DFT results

compound & symmetry & method & bulk modulus [GPa] \\
\hline
LaGaF6 & Fm-3m & PBEsol & 84 \\
LaFeSi3 & I4mm & PBEsol & 123 \\
Rh3Cu & P4/mmm & r²SCAN & 240 \\
TiVW2 & F-43m & HSEsol & 247 \\
GaAl2InAs2PSb & Pm & PET-OMat-S (machine-learned potential) & 56 \\
Nb5Zn & Cmmm & PBEsol & 174 \\
Y3AlC & Pm-3m & PBEsol & 83 \\
Y6AsPS4 & C2/m & PET-OMat-S (machine-learned potential) & 86 \\
VMo4 & R-3m & PET-OMat-S (machine-learned potential) & 239 \\
LuScIn2N4 & Cmmm & PBEsol & 186 \\
HfPdIn2 & P4/mmm & PBEsol & 122 \\
Ga2Al2AsBi3 & P3m1 & PBEsol & 46 \\